Calculated properties

crystal; case; method; remark; d(Cl–Hf) [angstrom]; accepted H-bond length (H···acceptor, O donor) [angstrom]; z coordinate relative to the highest non-hydrogen atom of the slab without adsorbate [angstrom]
amorphous Ta₂O₅ surface at a coverage of 4.7 OH per nm²; "Cl atom (bonded to Hf; accepting an H bond from O; one of 3 alike) of intact adsorbed HfCl4, areal coverage of 0.79 per square nanometer"; r2SCAN+rVV10; "one small patch, and a learned potential made the glass; the surface is metastable, as it has a lower form"; 2.41; 2.27; 0.0